{"compound": "vacuum-separated ZrO2 (100) slab containing 6 cation planes and constructed from the non-centrosymmetric orthorhombic structure (space group Pca2_1)", "system": "polarization along c, 1×2 supercell of 51 Å², unpassivated, 1 La on Zr sites and 1 F on O sites, dopants in the first subsurface cation layer", "method": "one-shot HSE06 on r2SCAN+rVV10 orbitals and geometries", "remark": "the same calculation in r2SCAN+rVV10 missed its lab check", "segregation energy from the film's middle (negative if favorable) [eV per La]": -0.525}
{"compound": "slab model of the monoclinic HfO2 (111) surface (P21/c, free-standing, 6 cation layers)", "system": "clean surfaces, 2 La substituting for Hf and 1 O vacancy per 49 Å² cell, dopants in the subsurface (second) cation layer", "method": "PBEsol on r2SCAN+rVV10 geometries", "remark": "the same calculation in r2SCAN+rVV10 missed its lab check", "segregation energy from the film's middle (negative if favorable) [eV per La]": -0.677}